At the DFT (r2SCAN) level, Zr9Ta3Pd32Al14 (space group Cmm2) shows a net magnetic moment μ of 0.00 μB/atom. According to r2SCAN+U, the (101) surface of Ba2FeTaO6 (space group P4/mmm) has a surface energy of 1.14 J/m^2. According to hybrid DFT (HSE06), AgGaTe2 (space group P-4m2) has a theoretical Eg (direct) of 0.55 eV. When AgGaTe2 (chalcopyrite, I-42d) is measured, the band gap is 1.32 eV (300 K). At the the study of adsorption in HSE06 (starting from r2SCAN's structures) level, the TaVO5 (100) surface (space group Pnma) shows a HSE06-calculated hydrogen adsorption energy ΔE_H of -0.48 eV.